Computed values

According to OFR2, InAgSe2 (R3m, #160) (Pm configuration, 50% heteroatomic pairs) has a calculated band gap E_g of 0.00 eV. In experiments on InAgSe2 (I-42d), the band gap is 1.23 eV (approximate value).

According to DFT-HSE06, BeHg3S4 (P-43m) (+2.4% biaxial strain in the (001) plane) has a calculated lowest direct bandgap of 1.403 eV, a hole effective mass m_h* harmonically averaged over directions of 0.864 m_0, a strain energy per atom of 5.347 meV/atom and an average in-plane stress (tensile positive) of 1.654 GPa.

At the vdW-DF3-opt1 level, C24H18N6 (P-1, #2) (at a pressure of 1.5 GPa) (remark: doubtful: the gap is so narrow that the bands may be crossed or inverted) shows a calculated lowest direct bandgap of 0.148 eV.

At the HSE06+D3(BJ) level, V3ZrS5Te3 (P3m1, #156) (lattice parameters set to ZrMo3S5Te3 values) shows a magnetization M of 0.32 μB per atom.

According to MS-PBEl, NiCr3 (Cmmm, #65) (remark: doubtful: it includes the strain energy of another functional's geometry) has an enthalpy of formation of 0.17 eV atom⁻¹.

At the DFT-PBEsol level, Bi2NaLiSe4 (P2/m, #10) shows an incompressibility of 39 GPa.

According to PBEsol+DMFT, WCoPt6 (Fmmm) (on the lattice of WCoNi6) has a largest long-lived d-shell local moment in the paramagnetic state of 0.332 μ_B, a highest instantaneous on-site magnetic moment of the d electrons of 1.408 μ_B and a quasi-particle mass in units of the bare band mass of 1.193.

According to DFT-r2SCAN, Re3Si2Te6 (P-31c, #163) has a density of 9.019 g/cm³, an average distance from each atom to its closest neighbor of 2.636 angstrom, a lattice constant a of 7.413 angstrom, a lattice parameter c of 10.68 angstrom and an average distance from the Re site to its 6 nearest neighbors of 2.722 angstrom.

At the PET-MAD-S 1.6 (machine-learned potential) level, Li2TlGaSe4 (I-42m) (+3% shear strain between [001] and [110]) shows a strain energy per atom of 1.332 meV/atom and a shear component of the stress tensor of 0.582 GPa.

At the DFT (LDA) level, Ag2BeGeTe3S (P1, #1) shows an enthalpy of formation of -0.19 eV atom⁻¹.

At the PET-OMAD-S (machine-learned potential) level, Ge3Sn2S3Te2 (Cm, #8) shows a lowest q = 0 optical phonon frequency ν_opt (minus sign if imaginary) of 40.28 cm⁻¹.

According to DFT-HSE06, GaAg5Mn2 (P2/m, #10) has a magnetization M of 0.00 μB per atom.

According to DFT-PBEsol, Rb2Sb2OSe3 (P1) has an incompressibility of 12 GPa.

At the r2SCAN+D3(BJ) level, S (R-3m) (remark: doubtful) shows a lattice constant a of 3.179 angstrom.

At the DFT-HSE06 level, Pd3V4Ti2 (Fmm2, #42) (+3% shear, axes [010] and [001]) shows a calculated band gap E_g of 0.00 eV.

According to DFT-r2SCAN, Hf2SSeTe2 (Pmm2, #25) has a power reflection coefficient at 589 nm of 33.88 %, an optical extinction coefficient at a wavelength of 589 nm of 1.130, a n(193 nm) of 1.806 and an optical extinction coefficient at a wavelength of 193 nm of 1.556.